Computed values

formula	space group	system	functional	remark	result
a-Al2O3 between two TaN(001) contacts (4.8 extra O/nm²)	-	added O atom (bonded to 1 Ta at 1.77 Å and 1 Al at 1.91 Å with an angle of 168°; 2.0 Å into the amorphous Al2O3 from the electrode's outer plane) at interstitial O (2.0 Å into the amorphous Al2O3 from the electrode's outer plane) in a stack	LAK ΔSCF on r2SCAN geometries	atoms' shifts narrowly missed their lab check; one small model of the interface; the stack has a lower, rebuilt form; includes a wider rearrangement of the stack; atoms move off their sites; the shift's zero is unsure by a few tenths of an eV	O 1s binding energy shift with respect to the average in defect-free amorphous Al2O3 at 3–5.5 Å from the metal -1.66 eV
diamond(100)-2×1, clean, symmetric-dimer model	-	O atom (in C2H3O2; bonded to C, and to C of the surface; one of 2 alike) of reacted acetic acid (split into C2H3O2 (on C) and H (on C)), coverage = 0.99/nm2	PBEsol ΔSCF on r2SCAN+rVV10 geometries	not checked against measurements; other products may be lower	O 1s binding energy minus that of O bonded to C in gaseous AcOH -0.65 eV
Al0.25Ga0.75N(0001) with an overlayer of Al2O3	-	O atom (bonded to 2 Al at 1.77 Å and 1 Ga at 2.01 Å; 2.3 Å from the defect's centre; 0.9 Å into the amorphous Al2O3 from the interface at the Ga face (0001) of Al0.25Ga0.75N) at interstitial H (charge -1; 0.3 Å into the amorphous Al2O3 from the interface at the Ga face (0001) of Al0.25Ga0.75N) in a stack	HSE06 ΔSCF	atoms' shifts narrowly missed their lab check; one small model of the interface; the glass has partly ordered	XPS binding-energy shift of O 1s from the same atom's defect-free value -1.08 eV
β-Ga2O3	C2/m	Li on Ga's site next to interstitial H, charge -1, on the Ga site with 4 O at 1.84 to 1.87 Å, atom: O with 2 Ga at 1.78 to 1.84 Å and 1 Li at 1.82 Å, 1.8 Å from the defect	PBEsol ΔSCF on r2SCAN geometries	such values missed their lab check	O 1s core-level shift relative to the same site in the perfect crystal -1.62 eV; O 1s core-level shift with respect to the site-averaged pristine bulk value -1.51 eV
monoclinic hafnium(IV) oxide	P21/c, #14	silver substitutional on hafnium, charge +1, atom: O with 3 Hf at 2.06 to 2.12 Å, 2.8 Å from the defect	PBEsol ΔSCF on r2SCAN geometries	such values missed their lab check	O 1s core-level shift relative to the same site in the perfect crystal -0.50 eV; O 1s core-level shift with respect to the site-averaged pristine bulk value -0.26 eV
clean (110) surface of InP	-	O atom (bonded to Ru, and to In of the surface; one of 2 alike) of intact adsorbed RuO4, coverage = 0.68/nm2	HSE06 ΔSCF on r2SCAN+rVV10 geometries	not checked against measurements; partly dissociated, with a bond stretched by over 18%; at best metastable, as a reacted form is lower; less sure, as electrons probably drifted into a level that the hole pulls down	O 1s binding energy minus that of O bonded to Ru in gaseous RuO4 -4.48 eV
α-cristobalite SiO2(101) with 4.9 single silanols per nm²	-	O atom (in C12H14O3Y; bonded to O and C; one of 2 alike) of the adsorbed product of the step O-Y(MeCp)2* + O3 → O-Y(MeCp)(MeCpO3)* (earlier: Y(MeCp)3 binds at O-H and loses MeCp as MeCpH), coverage 0.61 per nm²	r2SCAN ΔSCF on r2SCAN+rVV10 geometries	not checked against measurements; the product may have lower forms; less sure, as electrons probably drifted into a level that the hole pulls down	chemical shift ΔEb of the oxygen 1s binding energy relative to oxygen bonded to oxygen in O3 vapour -3.05 eV; final-state part of ΔBE(O 1s) vs. O bonded to O in O3(g) -1.89 eV
amorphous In-Zn oxide (In:Zn = 1:5)	-	O atom (neighbours Zn at 1.95 Å (which has 4 O), In at 2.11 Å (6 O), In at 2.14 Å (6 O); 3.74 Å from the defect) at an O vacancy with one H 2.7 Å away (charge -1; as H on metal; the missing O was bonded to 4 Zn; the metals nearest to the vacant site are Zn at 1.6 Å, Zn at 1.7 Å, Zn at 1.7 Å, Zn at 2.8 Å and Zn at 3.1 Å)	r2SCAN ΔSCF	not checked against measurements; a learned potential made the glass; metals trap two of the electrons, and in HSE06 such forms are almost never as stable as charge +1; without the cell's charged background, about 0.2 eV higher per unit of positive charge	O 1s XPS binding energy shift vs. the mean over O atoms in the defect-free film -0.56 eV
amorphous InGaZnO4 with an amorphous HfO2 overlayer	-	O atom (bonded to 1 H at 1.01 Å, 2 In at 2.13 to 2.30 Å and 1 Hf at 2.49 Å; bonded to the added H; 1.1 Å into the amorphous InGaZnO4 from the interface) at Hf on Ga's site with added H (charge +2; 2.3 Å into the amorphous InGaZnO4 from the interface) in a stack	PBEsol ΔSCF on HSE06 geometries	atoms' shifts narrowly missed their lab check; one small model of the interface; includes a wider rearrangement of the stack	O 1s CLS vs. mean BE inside defect-free a-InGaZnO4 1.19 eV; initial-state contribution to the O 1s core-level shift relative to the mean line position inside defect-free amorphous InGaZnO4 0.92 eV; core-hole relaxation contribution to the O 1s chemical shift vs. the defect-free a-InGaZnO4 interior average 0.27 eV
amorphous In-Zn oxide (In:Zn = 1:2)	-	O atom (neighbours Zn at 1.96 Å (which has 4 O), In at 2.06 Å (5 O), Zn at 2.20 Å (4 O), In at 2.38 Å (6 O); 2.43 Å from the defect) at interstitial H (charge -1; as H on metal; nearest metals Zn at 1.7 Å, Zn at 2.0 Å, In at 2.0 Å, In at 2.8 Å and Zn at 3.3 Å)	HSE06 ΔSCF on r2SCAN geometries	not checked against measurements; a learned potential made the glass; it may ionize in a larger cell; usually not the lowest form at this charge; without the cell's charged background, about 0.2 eV higher per unit of positive charge	O 1s XPS binding energy shift vs. the mean over O atoms in the defect-free film -0.14 eV
amorphous InGaZnO4 with an amorphous Al2O3 overlayer	-	O atom (bonded to 1 Ga at 1.84 Å, 1 Zn at 2.04 Å and 1 In at 2.16 Å; 2.7 Å from the defect's centre; 1.7 Å into the amorphous InGaZnO4 from the interface) at an O vacancy (charge 0; 3.9 Å into the amorphous InGaZnO4 from the interface) in a stack	HSE06 ΔSCF	atoms' shifts narrowly missed their lab check; one small model of the interface; includes a wider rearrangement of the stack	XPS binding-energy shift of O 1s from the same atom's defect-free value -0.05 eV
bare Cu(111)	-	O atom (in C4H10AlO; bonded to C and Al, and to Cu of the surface) of the adsorbed product of the step AlMe2(OiPr) → AlMe(OiPr)* + Me*, coverage 1.14 per nm²	RPBE ΔSCF on r2SCAN+rVV10 geometries	not checked against measurements; the product may have lower forms	core-level O 1s binding-energy shift (relative to O bonded to C and Al in gaseous AlMe2(OiPr), after adding the adsorbate-free surface's work function) -1.04 eV
zircon (ZrSiO4)	-	lanthanum substitutional on zirconium paired with a phosphorus substitutional on silicon, charge -2, atom: O with 1 P at 1.57 Å, 1 Zr at 2.25 Å and 1 La at 2.35 Å, 1.5 Å from the defect	PBEsol ΔSCF on r2SCAN geometries	such values missed their lab check	binding-energy shift of the O 1s photoemission peak from its position in the defect-free material -0.46 eV
amorphous In-Ga-Zn oxide (In:Ga:Zn = 1:3:6)	-	O atom (neighbours Ga at 1.85 Å (which has 4 O), Zn at 1.93 Å (4 O), Zn at 2.03 Å (4 O)), defect-free, quenched sample 8	LAK ΔSCF on r2SCAN geometries	not checked against measurements; a learned potential made the glass	O 1s XPS binding energy shift vs. the mean over O atoms in the defect-free film -0.15 eV
cuprite red copper oxide	-	chlorine substitutional on oxygen paired with hydrogen in an interstitial position, charge -2, atom: O with 5 Cu at 1.86 to 2.34 Å, part of the defect	PBEsol ΔSCF on r2SCAN geometries	such values missed their lab check	binding-energy shift of the O 1s photoemission peak from its position in the defect-free material -2.42 eV
amorphous Al2O3 with an amorphous ZrO2 overlayer	-	O atom (bonded to 1 Al at 1.76 Å and 2 Zr at 2.04 to 2.24 Å; 2.0 Å from the defect's centre; 0.6 Å into the amorphous Al2O3 from the interface) at an O vacancy (charge +2; 2.0 Å into the amorphous Al2O3 from the interface) in a stack	HSE06 ΔSCF	atoms' shifts narrowly missed their lab check; one small model of the interface; includes a wider rearrangement of the stack; includes this model's interface dipole	O 1s CLS vs. mean BE inside defect-free a-ZrO2 0.53 eV